Relaxed structures from a DFT study of Ta on W's site at the ⟨100⟩ edge dislocation in W (Im-3m)

They can include metastable forms and reference structures, such as a clean host or a free molecule. Learned potentials proposed many of the starting structures, and made any amorphous part.

The defect in the dipole's cell (TaW587), relaxed in PBEsol with the first 386 atoms held:
588
Lattice="33.445 0 0 0.0809 31.2054 2.2307 0 0 8.9226" pbc="T T T"
W 2.45 0.112 2.232
W 5.795 0.27 2.232
W 12.425 0.322 2.232
W 9.115 0.389 2.233
W 0.664 2.185 2.232
W 3.999 2.333 2.232
W 14.274 2.309 2.232
W 7.396 2.539 2.232
W 10.779 2.627 2.232
W 29.096 4.163 2.231
W 16.137 4.323 2.232
W 32.348 4.284 2.231
W 2.171 4.414 2.232
W 12.809 4.541 2.233
W 5.481 4.56 2.232
W 8.957 4.834 2.232
W 21.084 6.326 2.231
W 24.266 6.288 2.231
W 27.449 6.329 2.231
W 17.896 6.437 2.232
W 30.641 6.422 2.231
W 0.392 6.541 2.232
W 14.69 6.59 2.232
W 3.595 6.667 2.232
W 11.393 6.681 2.233
W 6.807 6.814 2.232
W 22.718 8.534 2.231
W 25.854 8.534 2.232
W 19.59 8.608 2.232
W 28.993 8.598 2.231
W 16.487 8.743 2.232
W 32.126 8.707 2.232
W 1.792 8.837 2.232
W 13.454 8.913 2.232
W 4.85 8.987 2.232
W 7.802 9.185 2.233
W 10.563 9.183 2.232
W 21.205 10.814 2.231
W 24.3 10.77 2.231
W 27.401 10.803 2.231
W 18.135 10.932 2.232
W 30.495 10.9 2.231
W 0.12 11.032 2.232
W 15.109 11.109 2.232
W 3.159 11.185 2.232
W 12.132 11.34 2.232
W 6.156 11.366 2.233
W 9.147 11.52 2.232
W 22.769 13.034 2.231
W 25.846 13.027 2.231
W 19.71 13.134 2.232
W 28.918 13.105 2.231
W 31.969 13.237 2.232
W 16.683 13.304 2.232
W 1.557 13.392 2.232
W 13.679 13.516 2.232
W 4.576 13.559 2.232
W 7.603 13.698 2.233
W 10.657 13.694 2.232
W 21.245 15.331 2.231
W 24.306 15.262 2.231
W 27.367 15.314 2.231
W 30.408 15.446 2.232
W 18.22 15.505 2.232
W 33.437 15.603 2.232
W 15.21 15.702 2.232
W 3.022 15.76 2.233
W 6.063 15.893 2.233
W 9.124 15.944 2.233
W 12.184 15.875 2.233
W 31.872 17.814 2.232
W 1.46 17.969 2.232
W 4.512 18.101 2.233
W 13.72 18.072 2.232
W 7.584 18.179 2.233
W 10.661 18.172 2.233
W 33.31 20.174 2.232
W 2.935 20.306 2.233
W 6.028 20.403 2.233
W 9.13 20.437 2.233
W 12.224 20.392 2.233
W 1.303 22.499 2.233
W 4.436 22.608 2.233
W 7.576 22.673 2.232
W 10.712 22.672 2.233
W 2.789 24.784 2.233
W 5.981 24.877 2.233
W 9.164 24.918 2.233
W 1.082 26.922 2.233
W 4.334 27.044 2.233
W 7.571 27.131 2.233
W 10.794 27.138 2.233
W 2.628 29.161 2.232
W 5.926 29.295 2.233
W 9.198 29.371 2.233
W 0.782 0.036 4.463
W 4.119 0.189 4.463
W 7.46 0.346 4.463
W 10.766 0.388 4.463
W 32.454 2.115 4.462
W 2.324 2.257 4.463
W 5.684 2.424 4.463
W 12.457 2.529 4.462
W 9.075 2.605 4.463
W 30.719 4.221 4.462
W 0.532 4.348 4.462
W 14.488 4.428 4.463
W 3.808 4.481 4.462
W 7.179 4.674 4.463
W 10.594 4.912 4.462
W 22.674 6.297 4.462
W 25.855 6.3 4.462
W 19.489 6.374 4.462
W 29.042 6.37 4.462
W 16.29 6.512 4.463
W 32.237 6.48 4.462
W 1.988 6.603 4.462
W 5.187 6.731 4.463
W 13.061 6.655 4.463
W 8.479 6.904 4.462
W 24.284 8.525 4.462
W 21.151 8.563 4.462
W 27.423 8.559 4.462
W 30.56 8.65 4.462
W 18.032 8.67 4.462
W 0.24 8.77 4.463
W 14.951 8.826 4.463
W 3.329 8.908 4.463
W 11.968 9.009 4.462
W 6.335 9.067 4.464
W 9.197 9.36 4.463
W 22.75 10.782 4.462
W 25.85 10.777 4.462
W 28.95 10.845 4.462
W 19.666 10.865 4.462
W 16.614 11.014 4.463
W 32.033 10.962 4.462
W 1.644 11.107 4.463
W 13.614 11.212 4.463
W 4.661 11.273 4.463
W 7.637 11.475 4.463
W 10.658 11.481 4.463
W 24.307 13.019 4.462
W 21.236 13.073 4.462
W 27.384 13.057 4.462
W 18.192 13.211 4.462
W 30.446 13.166 4.462
W 0.043 13.313 4.463
W 15.179 13.408 4.463
W 3.068 13.475 4.463
W 6.085 13.639 4.463
W 12.176 13.619 4.463
W 9.13 13.722 4.463
W 22.773 15.28 4.462
W 25.84 15.273 4.462
W 19.729 15.409 4.462
W 28.889 15.375 4.462
W 31.923 15.524 4.463
W 16.715 15.603 4.463
W 1.507 15.683 4.463
W 4.54 15.831 4.463
W 13.7 15.797 4.463
W 7.59 15.933 4.464
W 10.656 15.926 4.463
W 30.362 17.732 4.463
W 33.387 17.894 4.463
W 2.984 18.04 4.463
W 15.238 17.995 4.463
W 12.194 18.133 4.463
W 6.046 18.15 4.464
W 9.123 18.187 4.464
W 31.786 20.1 4.463
W 1.396 20.244 4.463
W 4.48 20.361 4.463
W 7.579 20.429 4.463
W 10.68 20.424 4.464
W 33.19 22.437 4.463
W 2.869 22.557 4.463
W 6.007 22.647 4.463
W 12.279 22.643 4.463
W 9.146 22.681 4.463
W 1.193 24.726 4.463
W 4.387 24.836 4.464
W 7.574 24.906 4.463
W 10.756 24.91 4.463
W 2.711 26.986 4.463
W 5.955 27.093 4.463
W 9.185 27.148 4.463
W 0.975 29.091 4.463
W 4.28 29.231 4.463
W 7.566 29.345 4.463
W 10.829 29.363 4.463
W 32.647 31.17 4.463
W 2.45 0.112 6.693
W 5.795 0.27 6.694
W 12.425 0.322 6.694
W 9.115 0.389 6.694
W 0.664 2.185 6.693
W 3.999 2.333 6.693
W 14.274 2.309 6.694
W 7.396 2.539 6.694
W 10.779 2.627 6.694
W 29.096 4.163 6.693
W 16.137 4.323 6.693
W 32.348 4.284 6.693
W 2.171 4.414 6.693
W 12.809 4.541 6.694
W 5.481 4.56 6.694
W 8.957 4.834 6.694
W 21.084 6.326 6.693
W 24.266 6.288 6.693
W 27.449 6.329 6.693
W 17.896 6.437 6.693
W 30.641 6.422 6.693
W 0.392 6.541 6.693
W 14.69 6.59 6.693
W 3.595 6.667 6.693
W 11.393 6.681 6.694
W 6.807 6.814 6.693
W 22.718 8.534 6.693
W 25.854 8.534 6.693
W 19.59 8.608 6.693
W 28.993 8.598 6.693
W 16.487 8.743 6.693
W 32.126 8.707 6.693
W 1.792 8.837 6.693
W 13.454 8.913 6.693
W 4.85 8.987 6.694
W 7.802 9.185 6.694
W 10.563 9.183 6.694
W 21.205 10.814 6.693
W 24.3 10.77 6.692
W 27.401 10.803 6.693
W 18.135 10.932 6.693
W 30.495 10.9 6.693
W 0.12 11.032 6.693
W 15.109 11.109 6.693
W 3.159 11.185 6.693
W 12.132 11.34 6.693
W 6.156 11.366 6.694
W 9.147 11.52 6.694
W 22.769 13.034 6.693
W 25.846 13.027 6.693
W 19.71 13.134 6.693
W 28.918 13.105 6.693
W 31.969 13.237 6.693
W 16.683 13.304 6.693
W 1.557 13.392 6.693
W 13.679 13.516 6.694
W 4.576 13.559 6.694
W 7.603 13.698 6.694
W 10.657 13.694 6.694
W 21.245 15.331 6.693
W 24.306 15.262 6.693
W 27.367 15.314 6.692
W 30.408 15.446 6.693
W 18.22 15.505 6.693
W 33.437 15.603 6.694
W 15.21 15.702 6.693
W 3.022 15.76 6.694
W 6.063 15.893 6.694
W 9.124 15.944 6.694
W 12.184 15.875 6.694
W 31.872 17.814 6.693
W 1.46 17.969 6.694
W 4.512 18.101 6.694
W 13.72 18.072 6.694
W 7.584 18.179 6.694
W 10.661 18.172 6.694
W 33.31 20.174 6.694
W 2.935 20.306 6.694
W 6.028 20.403 6.694
W 9.13 20.437 6.694
W 12.224 20.392 6.694
W 1.303 22.499 6.694
W 4.436 22.608 6.694
W 7.576 22.673 6.694
W 10.712 22.672 6.694
W 2.789 24.784 6.694
W 5.981 24.877 6.694
W 9.164 24.918 6.694
W 1.082 26.922 6.694
W 4.334 27.044 6.694
W 7.571 27.131 6.694
W 10.794 27.138 6.694
W 2.628 29.161 6.694
W 5.926 29.295 6.694
W 9.198 29.371 6.694
W 0.782 0.036 8.924
W 4.119 0.189 8.924
W 7.46 0.346 8.925
W 10.766 0.388 8.925
W 32.454 2.115 8.924
W 2.324 2.257 8.924
W 5.684 2.424 8.925
W 12.457 2.529 8.924
W 9.075 2.605 8.925
W 30.719 4.221 8.924
W 0.532 4.348 8.924
W 14.488 4.428 8.925
W 3.808 4.481 8.924
W 7.179 4.674 8.924
W 10.594 4.912 8.924
W 22.674 6.297 8.924
W 25.855 6.3 8.924
W 19.489 6.374 8.924
W 29.042 6.37 8.923
W 16.29 6.512 8.924
W 32.237 6.48 8.924
W 1.988 6.603 8.924
W 5.187 6.731 8.925
W 13.061 6.655 8.925
W 8.479 6.904 8.924
W 24.284 8.525 8.924
W 21.151 8.563 8.924
W 27.423 8.559 8.924
W 30.56 8.65 8.924
W 18.032 8.67 8.924
W 0.24 8.77 8.924
W 14.951 8.826 8.924
W 3.329 8.908 8.924
W 11.968 9.009 8.924
W 6.335 9.067 8.925
W 9.196 9.36 8.925
W 22.75 10.782 8.924
W 25.85 10.777 8.924
W 28.95 10.845 8.924
W 19.666 10.865 8.924
W 16.614 11.014 8.925
W 32.033 10.962 8.924
W 1.644 11.107 8.925
W 13.614 11.212 8.924
W 4.661 11.273 8.925
W 7.637 11.475 8.925
W 10.658 11.481 8.925
W 24.307 13.019 8.924
W 21.236 13.073 8.924
W 27.384 13.057 8.924
W 18.192 13.211 8.924
W 30.446 13.166 8.924
W 0.043 13.313 8.925
W 15.179 13.408 8.924
W 3.068 13.475 8.924
W 6.085 13.639 8.925
W 12.176 13.619 8.925
W 9.13 13.722 8.925
W 22.773 15.28 8.924
W 25.84 15.273 8.924
W 19.729 15.409 8.924
W 28.889 15.375 8.924
W 31.923 15.524 8.924
W 16.715 15.603 8.924
W 1.507 15.683 8.924
W 4.54 15.831 8.924
W 13.7 15.797 8.924
W 7.59 15.933 8.924
W 10.656 15.926 8.924
W 30.362 17.732 8.923
W 33.387 17.894 8.923
W 2.984 18.04 8.924
W 15.238 17.995 8.924
W 12.194 18.133 8.924
W 6.046 18.15 8.924
W 9.123 18.187 8.924
W 31.786 20.1 8.923
W 1.396 20.244 8.924
W 4.48 20.361 8.924
W 7.579 20.429 8.924
W 10.68 20.424 8.924
W 33.19 22.437 8.924
W 2.869 22.557 8.924
W 6.007 22.647 8.924
W 12.279 22.643 8.924
W 9.146 22.681 8.924
W 1.193 24.726 8.924
W 4.387 24.836 8.924
W 7.574 24.906 8.924
W 10.756 24.91 8.924
W 2.711 26.986 8.924
W 5.955 27.093 8.924
W 9.185 27.148 8.924
W 0.975 29.091 8.924
W 4.28 29.231 8.924
W 7.566 29.345 8.924
W 10.829 29.363 8.924
W 32.647 31.17 8.924
W 15.822 0.064 2.232
W 24.233 1.84 2.231
W 20.967 1.895 2.232
W 27.505 1.913 2.231
W 30.802 2.045 2.232
W 17.657 2.07 2.231
W 22.636 4.071 2.231
W 25.86 4.076 2.232
W 19.402 4.163 2.232
W 22.773 17.511 2.231
W 25.827 17.508 2.231
W 28.854 17.648 2.232
W 19.75 17.689 2.231
W 16.746 17.901 2.232
W 24.284 19.685 2.232
W 27.275 19.84 2.231
W 21.296 19.861 2.231
W 30.271 20.022 2.232
W 18.318 20.094 2.231
W 15.293 20.274 2.232
W 22.866 22.014 2.232
W 25.628 22.02 2.233
W 28.58 22.219 2.232
W 19.972 22.283 2.233
W 31.638 22.37 2.232
W 16.94 22.462 2.231
W 13.838 22.599 2.232
W 26.626 24.391 2.232
W 29.835 24.54 2.232
W 18.736 24.612 2.233
W 33.038 24.666 2.232
W 15.533 24.77 2.232
W 12.345 24.881 2.232
W 24.486 26.376 2.246
W 27.951 26.647 2.23
W 20.627 26.659 2.245
W 31.259 26.793 2.233
W 17.297 26.883 2.231
W 14.029 27.046 2.232
W 22.648 28.594 2.233
W 26.035 28.671 2.235
W 19.162 28.899 2.235
W 29.43 28.874 2.232
W 32.765 29.022 2.232
W 15.774 29.138 2.232
W 12.463 29.319 2.232
W 24.314 30.825 2.232
W 21.002 30.897 2.235
W 27.635 30.938 2.232
W 17.609 31.143 2.231
W 30.98 31.095 2.232
W 22.021 24.503 2.27
W 14.102 0.205 4.463
W 22.601 1.849 4.462
W 25.864 1.862 4.463
W 19.316 1.972 4.462
W 29.151 1.976 4.462
W 15.97 2.182 4.463
W 21.021 4.105 4.462
W 24.246 4.061 4.462
W 27.475 4.114 4.462
W 17.769 4.239 4.462
W 24.3 17.483 4.462
W 21.254 17.585 4.462
W 27.344 17.568 4.462
W 18.25 17.797 4.462
W 22.772 19.723 4.462
W 25.793 19.731 4.462
W 28.769 19.934 4.462
W 19.813 19.987 4.462
W 16.813 20.191 4.462
W 13.763 20.341 4.463
W 24.23 21.849 4.462
W 27.095 22.139 4.462
W 21.456 22.182 4.462
W 30.101 22.299 4.463
W 18.473 22.374 4.462
W 15.396 22.536 4.463
W 24.951 24.3 4.464
W 20.359 24.536 4.462
W 28.243 24.476 4.462
W 31.441 24.604 4.463
W 17.137 24.693 4.462
W 13.94 24.834 4.463
W 22.822 26.314 4.463
W 26.244 26.534 4.462
W 29.619 26.726 4.463
W 18.948 26.775 4.462
W 32.897 26.858 4.463
W 15.663 26.969 4.463
W 12.409 27.105 4.463
W 24.35 28.614 4.462
W 20.971 28.692 4.462
W 27.744 28.783 4.462
W 17.462 29.025 4.462
W 31.105 28.95 4.463
W 14.114 29.237 4.463
W 22.663 30.831 4.462
W 25.97 30.865 4.462
W 19.327 31.007 4.462
W 29.31 31.018 4.463
W 15.823 0.064 6.694
W 24.234 1.839 6.693
W 20.967 1.893 6.693
W 27.506 1.913 6.693
W 30.803 2.045 6.693
W 17.657 2.071 6.693
W 22.636 4.071 6.693
W 25.86 4.077 6.693
W 19.402 4.163 6.693
W 22.773 17.511 6.693
W 25.827 17.508 6.693
W 28.854 17.647 6.693
W 19.75 17.689 6.693
W 16.746 17.901 6.693
W 24.284 19.685 6.693
W 27.275 19.84 6.692
W 21.297 19.861 6.694
W 30.271 20.022 6.693
W 18.318 20.094 6.693
W 15.293 20.274 6.693
W 22.866 22.014 6.692
W 25.628 22.02 6.69
W 28.58 22.219 6.693
W 19.972 22.283 6.692
W 31.638 22.37 6.693
W 16.94 22.462 6.694
W 13.838 22.599 6.693
W 26.626 24.391 6.693
W 22.021 24.503 6.653
W 29.835 24.54 6.693
W 18.737 24.612 6.692
W 33.038 24.666 6.694
W 15.533 24.77 6.693
W 12.345 24.881 6.694
W 24.486 26.377 6.678
W 27.951 26.647 6.694
W 20.627 26.659 6.679
W 31.259 26.793 6.693
W 17.297 26.883 6.694
W 14.029 27.046 6.694
W 22.648 28.595 6.691
W 26.035 28.671 6.689
W 19.162 28.899 6.689
W 29.43 28.874 6.693
W 32.765 29.022 6.693
W 15.774 29.138 6.694
W 12.462 29.319 6.693
W 24.314 30.826 6.691
W 21.002 30.897 6.689
W 27.635 30.938 6.693
W 17.609 31.143 6.693
W 30.98 31.095 6.693
W 14.102 0.205 8.924
W 22.601 1.849 8.923
W 25.864 1.862 8.922
W 19.316 1.972 8.923
W 29.15 1.976 8.924
W 15.97 2.182 8.924
W 21.021 4.105 8.923
W 24.246 4.061 8.923
W 27.475 4.114 8.924
W 17.769 4.239 8.924
W 24.3 17.483 8.923
W 21.254 17.585 8.923
W 27.344 17.567 8.923
W 18.25 17.798 8.924
W 22.773 19.722 8.923
W 25.794 19.731 8.923
W 28.77 19.934 8.924
W 19.814 19.991 8.924
W 16.813 20.192 8.923
W 13.762 20.341 8.924
W 24.236 21.844 8.923
W 27.095 22.141 8.923
W 21.466 22.19 8.924
W 30.102 22.299 8.924
W 18.477 22.378 8.924
W 15.397 22.537 8.924
W 24.977 24.292 8.925
W 20.343 24.522 8.923
W 28.245 24.476 8.924
W 31.442 24.604 8.924
W 17.136 24.696 8.924
W 13.939 24.834 8.924
Ta 22.721 26.33 8.924
W 26.238 26.536 8.924
W 29.62 26.726 8.924
W 18.967 26.776 8.923
W 32.898 26.859 8.924
W 15.664 26.969 8.924
W 12.409 27.105 8.924
W 24.362 28.617 8.923
W 20.945 28.712 8.924
W 27.747 28.783 8.924
W 17.464 29.024 8.923
W 31.106 28.95 8.924
W 14.113 29.238 8.924
W 22.661 30.83 8.923
W 25.968 30.86 8.924
W 19.325 31.006 8.923
W 29.31 31.018 8.924
